We ran r²SCAN on I bound to the Ni vacancy in NiAl (No. 221) (I adjacent to 8 Al and 6 Ni) (remark: not checked against measurements; the lowest interstitial has a host atom off its site, which may take a high barrier to reach; the small cell strains the interstitial, raising its energy) and found that its ZPE-uncorrected E_bind(I_i–vacancy) with attraction taken as positive is 4.25 eV and its E_b of interstitial I to the vacancy (with ZPE, E_b > 0 for attraction) is 4.25 eV.